Computed values

Calculations on Al5Ir6Si [Cmmm, no. 65] (using the Co6Al5Si cell parameters) with PBEsol yield a density of states within about 0.4 eV of the Fermi level of 0.491 states/eV per atom.
With r2SCAN+D3(BJ), we obtain for C7H4F2Se [P21/m, no. 11] (under an applied pressure of 1 GPa) (remark: doubtful: the cell isn't fully relaxed) a lowest optical phonon at the zone centre (negative if imaginary) of 26.77 cm⁻¹.
With PBEsol+D3, we obtain for KAlTe2 [I4/mcm] (remark: doubtful: it includes the strain energy of another functional's geometry) an energy of formation of -0.78 eV per atom.
With r2SCAN, we obtain for CdHgMg4Se8Sn2 [Pm, no. 6] (using the Mg4CdHgZn2Se8 cell parameters) (remark: doubtful: a control may not isolate what it is meant to, or may not be quite as described) a hole mass (harmonic mean over directions) of 0.194 m_e.